[r²SCAN] Sc8PtZn2 (space group C2/m): average net Bader charge per Sc atom = 1.16 e, average net Bader charge per Pt atom = -3.68 e, average net Bader charge per Zn atom = -2.80 e
[r2SCAN+rVV10] RbAg4Cl7 (space group Immm): average net Bader charge per Rb atom = 0.89 e, average net Bader charge per Ag atom = 0.74 e, average net Bader charge per Cl atom = -0.55 e
[r²SCAN] Y3RhPt2In3 (space group P-62m): average net Bader charge per Y atom = 1.73 e, average net Bader charge per Rh atom = -1.33 e, average net Bader charge per Pt atom = -1.90 e, average net Bader charge per In atom = -0.02 e
[r2SCAN+rVV10] C10H10AgBF4N4S (space group P21212): average net Bader charge per Ag atom = 0.64 e, average net Bader charge per B atom = 2.52 e, average net Bader charge per C atom = 0.44 e, average net Bader charge per N atom = -1.31 e, average net Bader charge per H atom = 0.11 e, average net Bader charge per S atom = 0.06 e
[r²SCAN] Ti4ZnInC2 (space group P-6m2): average net Bader charge per Ti atom = 1.48 e, average net Bader charge per Zn atom = -0.89 e, average net Bader charge per In atom = -0.83 e, average net Bader charge per C atom = -2.11 e
[r²SCAN] Y10In3Te3 (space group P-62m): average net Bader charge per Y atom = 1.26 e, average net Bader charge per In atom = -2.36 e, average net Bader charge per Te atom = -1.83 e
[r2SCAN+rVV10] ordered Ag2Se0.5S0.5 (space group I4_1md): average net Bader charge per Ag atom = 0.31 e, average net Bader charge per Se atom = -0.53 e, average net Bader charge per S atom = -0.72 e
[r2SCAN+rVV10] Rb2(SH)Br (space group P2_1/m): average net Bader charge per Rb atom = 0.83 e, average net Bader charge per H atom = -0.12 e, average net Bader charge per S atom = -0.70 e, average net Bader charge per Br atom = -0.84 e
[r²SCAN] SrCo2Si (space group R-3m): average net Bader charge per Sr atom = 1.34 e, average net Bader charge per Co atom = -0.41 e, average net Bader charge per Si atom = -0.52 e
[r²SCAN] Ba3CaPb2 (space group Ibam): average net Bader charge per Ba atom = 1.12 e, average net Bader charge per Ca atom = 1.28 e, average net Bader charge per Pb atom = -2.32 e
[r2SCAN+rVV10] KPuH2Br8 (space group P-1): average net Bader charge per K atom = 0.87 e, average net Bader charge per Pu atom = 2.05 e, average net Bader charge per H atom = 0.21 e, average net Bader charge per Br atom = -0.42 e
[r²SCAN] Rh2Zn3Sn2 (space group P6_3/mmc): average net Bader charge per Rh atom = -0.95 e, average net Bader charge per Zn atom = 0.30 e, average net Bader charge per Sn atom = 0.49 e
[r2SCAN+rVV10] Ba8CuN2 (space group C2/m): average net Bader charge per Ba atom = 0.64 e, average net Bader charge per Cu atom = -1.34 e, average net Bader charge per N atom = -1.87 e
[r²SCAN] Mg5Zn4 (space group C2/m): average net Bader charge per Mg atom = 1.45 e, average net Bader charge per Zn atom = -1.81 e
[r²SCAN] ZrFe4In (space group F-43m): average net Bader charge per Zr atom = 1.40 e, average net Bader charge per Fe atom = -0.34 e, average net Bader charge per In atom = -0.02 e
[r²SCAN] Sc4Mg5In (space group C2/m): average net Bader charge per Sc atom = 1.04 e, average net Bader charge per Mg atom = -0.28 e, average net Bader charge per In atom = -2.72 e
[r2SCAN+U] Sr2NiO3Cl (space group P4/nmm): average net Bader charge per Sr atom = 1.60 e, average net Bader charge per Ni atom = 1.35 e, average net Bader charge per O atom = -1.25 e, average net Bader charge per Cl atom = -0.81 e
[r²SCAN] In2Ga8Al (space group P4/mmm): average net Bader charge per In atom = 0.24 e, average net Bader charge per Ga atom = -0.20 e, average net Bader charge per Al atom = 1.09 e
[r²SCAN] SrCaPt (space group Pnma): average net Bader charge per Sr atom = 1.23 e, average net Bader charge per Ca atom = 1.23 e, average net Bader charge per Pt atom = -2.47 e
[r2SCAN+rVV10] Mn(C3H6O)2(SCN)2 (space group P-1): average net Bader charge per N atom = -1.46 e, average net Bader charge per H atom = 0.07 e, average net Bader charge per Mn atom = 1.53 e, average net Bader charge per C atom = 0.34 e, average net Bader charge per O atom = -1.25 e, average net Bader charge per S atom = 0.16 e
[r2SCAN+rVV10] C11H16N4O (space group P-1): average net Bader charge per C atom = 0.27 e, average net Bader charge per H atom = 0.09 e, average net Bader charge per O atom = -1.17 e, average net Bader charge per N atom = -0.81 e
[r²SCAN] NiIr (space group Pmma): average net Bader charge per Ni atom = 0.28 e, average net Bader charge per Ir atom = -0.28 e
[r²SCAN] LaFeN3 (space group C2/m): average net Bader charge per La atom = 1.92 e, average net Bader charge per Fe atom = 0.76 e, average net Bader charge per N atom = -0.89 e
[r²SCAN] La2Ti2O5S2 (space group I4/mmm): average net Bader charge per La atom = 2.01 e, average net Bader charge per Ti atom = 2.32 e, average net Bader charge per O atom = -1.22 e, average net Bader charge per S atom = -1.26 e